DFT results

reaction 4/3 Al(N(CH3)2)3(g) + 1/2 [RhCl(CO)2]2(g) → RhAl(s) + 1/3 AlCl3(g) + 4 CH3NCH2(g) + 2 CO(g) + 2 H2(g) by r2SCAN+rVV10//rev-vdW-DF2 (remark: this method missed its lab check, putting depositions too far uphill) → ΔE_rxn (electronic) 4.73 eV, thermodynamic driving force as ΔG of reaction at 200 °C, each gas at 1 bar -0.66 eV, thermodynamic driving force as ΔG of reaction at 300 °C, each gas at 1 bar -1.61 eV, thermodynamic driving force as ΔG of reaction at 400 °C, each gas at 1 bar -2.56 eV
the reaction 1/2 [RhCl3]2(g) → Rh(s) + 3/2 Cl2(g) by RPBE//rev-vdW-DF2 (remark: this method missed its lab check, putting depositions too far uphill) → ΔE_rxn (electronic) 1.12 eV, thermodynamic driving force as ΔG of reaction at 200 °C, each gas at 1 bar 0.58 eV, thermodynamic driving force as ΔG of reaction at 300 °C, each gas at 1 bar 0.48 eV, thermodynamic driving force as ΔG of reaction at 400 °C, each gas at 1 bar 0.37 eV
reaction Ir(MeCp)(chd)(g) + 9/2 CH3CH(CH3)OH(g) → Ir(s) + 9/2 CH3C(CH3)O(g) + 6 C2H4(g), chd: 1,3-cyclohexadiene by optB88-vdW//rev-vdW-DF2 (remark: this method missed its lab check, putting depositions too far uphill) → ΔE_rxn (electronic) 3.42 eV, thermodynamic driving force as ΔG of reaction at 200 °C, each gas at 1 bar -1.67 eV, thermodynamic driving force as ΔG of reaction at 300 °C, each gas at 1 bar -2.60 eV, thermodynamic driving force as ΔG of reaction at 400 °C, each gas at 1 bar -3.53 eV
reaction 1/2 [RuF5]2(g) + 5/4 [AlH(CH3)2]2(g) → Ru(s) + 5/2 Al(CH3)2F(g) + 5/2 HF(g) by optB88-vdW//rev-vdW-DF2 (remark: this method missed its lab check, putting depositions too far uphill) → ΔE_rxn (electronic) -5.96 eV, thermodynamic driving force as ΔG of reaction at 200 °C, each gas at 1 bar -8.36 eV, thermodynamic driving force as ΔG of reaction at 300 °C, each gas at 1 bar -8.86 eV, thermodynamic driving force as ΔG of reaction at 400 °C, each gas at 1 bar -9.36 eV
reaction 3 Rh(acac)3(g) + 4/3 Si3H8(g) → Rh3Si4(s) + 9 CH3CCH(g) + 63/8 CH2CO(g) + 9/4 CO2(g) + 16/3 H2(g) + 45/8 H2O(g), acac: acetylacetonate by optB88-vdW//rev-vdW-DF2 (remark: this method missed its lab check, putting depositions too far uphill) → ΔE_rxn (electronic) 23.22 eV, thermodynamic driving force as ΔG of reaction at 200 °C, each gas at 1 bar 1.43 eV, thermodynamic driving force as ΔG of reaction at 300 °C, each gas at 1 bar -2.61 eV, thermodynamic driving force as ΔG of reaction at 400 °C, each gas at 1 bar -6.64 eV
the reaction 31 Mo(s) + Mo((CH3)3CN)2(N(CH3)2)2(g) → 12 Mo2C(s) + 4 Mo2N(s) + 15 H2(g) by rev-vdW-DF2 (remark: this method missed its lab check, putting depositions too far uphill) → ΔE_rxn (electronic) -6.05 eV, thermodynamic driving force as ΔG of reaction at 200 °C, each gas at 1 bar -17.39 eV, thermodynamic driving force as ΔG of reaction at 300 °C, each gas at 1 bar -19.00 eV, thermodynamic driving force as ΔG of reaction at 400 °C, each gas at 1 bar -20.66 eV
reaction WO2Cl2(g) + 5/2 Si2H6(g) → WSi2(s) + SiCl2(g) + 2 SiO(g) + 15/2 H2(g) by RPBE//rev-vdW-DF2 (remark: this method missed its lab check, putting depositions too far uphill) → ΔE_rxn (electronic) 2.40 eV, thermodynamic driving force as ΔG of reaction at 200 °C, each gas at 1 bar -1.75 eV, thermodynamic driving force as ΔG of reaction at 300 °C, each gas at 1 bar -2.54 eV, thermodynamic driving force as ΔG of reaction at 400 °C, each gas at 1 bar -3.32 eV
MoCl₄ (g) + 2 SiH₄ (g) = Mo (s) + 2 SiCl₂ (g) + 4 H₂ (g) by rev-vdW-DF2 (remark: this method missed its lab check, putting depositions too far uphill) → ΔE_rxn (electronic) 0.07 eV, thermodynamic driving force as ΔG of reaction at 200 °C, each gas at 1 bar -1.86 eV, thermodynamic driving force as ΔG of reaction at 300 °C, each gas at 1 bar -2.22 eV, thermodynamic driving force as ΔG of reaction at 400 °C, each gas at 1 bar -2.59 eV
reaction 2 TaCl5(g) + 11 Al(CH3)3(g) → Ta2Al(s) + 10 Al(CH3)2Cl(g) + 13 CH3(g) by rev-vdW-DF2 (remark: this method missed its lab check, putting depositions too far uphill) → ΔE_rxn (electronic) 18.54 eV, thermodynamic driving force as ΔG of reaction at 200 °C, each gas at 1 bar 10.69 eV, thermodynamic driving force as ΔG of reaction at 300 °C, each gas at 1 bar 9.27 eV, thermodynamic driving force as ΔG of reaction at 400 °C, each gas at 1 bar 7.88 eV
reaction 10/3 Al3Ti(s) + TiF4(g) → 13/3 TiAl2(s) + 4/3 AlF3(s) by RPBE//rev-vdW-DF2 (remark: this method missed its lab check, putting depositions too far uphill) → ΔE_rxn (electronic) -1.82 eV, thermodynamic driving force as ΔG of reaction at 200 °C, each gas at 1 bar -0.63 eV, thermodynamic driving force as ΔG of reaction at 300 °C, each gas at 1 bar -0.40 eV, thermodynamic driving force as ΔG of reaction at 400 °C, each gas at 1 bar -0.18 eV
reaction 2 IrSi(s) + IrCp(CO)2(g) → Ir3Si(s) + SiO2(s) + 23/4 C(s) + 5/4 CH4(g) by optB88-vdW//rev-vdW-DF2 (remark: this method missed its lab check, putting depositions too far uphill) → ΔE_rxn (electronic) -7.55 eV, thermodynamic driving force as ΔG of reaction at 200 °C, each gas at 1 bar -7.01 eV, thermodynamic driving force as ΔG of reaction at 300 °C, each gas at 1 bar -6.90 eV, thermodynamic driving force as ΔG of reaction at 400 °C, each gas at 1 bar -6.78 eV
the reaction 3 [AlH(CH3)2]2(g) + 1/2 [ScBr3]2(g) → Al3Sc(s) + 3 Al(CH3)2Br(g) + 6 CH4(g) by RPBE//rev-vdW-DF2 (remark: this method missed its lab check, putting depositions too far uphill) → ΔE_rxn (electronic) -2.63 eV, thermodynamic driving force as ΔG of reaction at 200 °C, each gas at 1 bar -5.41 eV, thermodynamic driving force as ΔG of reaction at 300 °C, each gas at 1 bar -6.04 eV, thermodynamic driving force as ΔG of reaction at 400 °C, each gas at 1 bar -6.65 eV
reaction Ta(N(CH3)2)5(g) + 2 SiH4(g) → TaSi2(s) + 5 HCN(g) + 9 H2(g) + 5 CH3(g) by rev-vdW-DF2 (remark: this method missed its lab check, putting depositions too far uphill) → ΔE_rxn (electronic) 18.05 eV, thermodynamic driving force as ΔG of reaction at 200 °C, each gas at 1 bar 4.77 eV, thermodynamic driving force as ΔG of reaction at 300 °C, each gas at 1 bar 2.48 eV, thermodynamic driving force as ΔG of reaction at 400 °C, each gas at 1 bar 0.16 eV
the reaction 2 Al(CH3CH(CH2)CH3)3(g) + Ir(C2H4)2Cp(g) → IrAl(s) + AlCp(g) + 6 CH3C(CH2)CH3(g) + 2 C2H4(g) + 3 H2(g) by r2SCAN+rVV10//rev-vdW-DF2 (remark: this method missed its lab check, putting depositions too far uphill) → ΔE_rxn (electronic) 3.67 eV, thermodynamic driving force as ΔG of reaction at 200 °C, each gas at 1 bar -3.70 eV, thermodynamic driving force as ΔG of reaction at 300 °C, each gas at 1 bar -5.02 eV, thermodynamic driving force as ΔG of reaction at 400 °C, each gas at 1 bar -6.35 eV
reaction Ni(acac)2(g) + 2 SiH4(g) → NiSi2(s) + 3 C2H2(g) + 4 CO(g) + 8 H2(g), acac: acetylacetonate by RPBE//rev-vdW-DF2 (remark: this method missed its lab check, putting depositions too far uphill) → ΔE_rxn (electronic) 10.67 eV, thermodynamic driving force as ΔG of reaction at 200 °C, each gas at 1 bar 1.16 eV, thermodynamic driving force as ΔG of reaction at 300 °C, each gas at 1 bar -0.50 eV, thermodynamic driving force as ΔG of reaction at 400 °C, each gas at 1 bar -2.18 eV
reaction 4/3 CoAl(s) + [CoCl2]2(g) → 10/3 Co(s) + 2/3 [AlCl3]2(g) by RPBE//rev-vdW-DF2 (remark: this method missed its lab check, putting depositions too far uphill) → ΔE_rxn (electronic) -3.78 eV, thermodynamic driving force as ΔG of reaction at 200 °C, each gas at 1 bar -3.26 eV, thermodynamic driving force as ΔG of reaction at 300 °C, each gas at 1 bar -3.15 eV, thermodynamic driving force as ΔG of reaction at 400 °C, each gas at 1 bar -3.05 eV